Computed values

We ran r2SCAN+rVV10 on Hf2 Sb3 Sc3 (#193) and found that its crystal density is 8.02 g cm⁻³, its E_compound − E_competing phases is 29 meV per atom, its cohesive energy (E_coh) is 5.14 eV atom⁻¹ and its density of states at the Fermi level is 0.48 per eV per atom.
When Al15 Ge4 Ni3 (411) (#229) (without spin polarization) is calculated with r2SCAN meta-GGA, the surface energy is 1.32 J/m².
We ran r2SCAN meta-GGA on AlB2-type LuB2 and found that its crystal density is 9.79 g cm⁻³, its E_compound − E_competing phases is -170 meV per atom, its cohesive energy (E_coh) is 6.34 eV atom⁻¹ and its density of states at the Fermi level is 0.26 per eV per atom. Measurements on it find a density of 9.76 g/cm³ (AlB2 type, calculated from lattice constants).
When N2 Ti1 Zr2 (#12) is calculated with r2SCAN meta-GGA, the minimum site-exchange energy of two unlike atoms is 0.80 eV.
When Al2 Au3 Sr3 (#63) is calculated with r2SCAN meta-GGA, the shear modulus μ is 18 GPa and the Young's modulus is 47 GPa.
We ran r2SCAN meta-GGA on ordered Ta0.4Nb0.6 (#69) and found that its shear modulus μ is 37 GPa and its Young's modulus is 104 GPa.
We ran r2SCAN meta-GGA on B1 Nb1 O4 (#141) and found that its magnetic moment per atom is 0.00 Bohr magnetons per atom.
When the (101) surface of Hg2SnSiAs4 (I-4) is calculated with r2SCAN+rVV10, the surface energy is 0.67 J/m².
We ran r2SCAN meta-GGA on the (011) surface of La2Pd3Au4 (Fmmm) and found that its work function Φ is 3.75 eV.
When Cs1 Cu1 Se4 (#19) is calculated with the study of doping limits (r2SCAN+rVV10, against HSE06's band edges), the E_pin(p-type) − E_VBM is -0.39 eV.
When the (11-3) surface of Tl3PbBi (C2/m) is calculated with r2SCAN+rVV10, the work function Φ is 3.88 eV.
When InGeTe3 (P-31m) is calculated with DD-RSH-CAM with spin-orbit coupling, the computed band gap is 1.03 eV.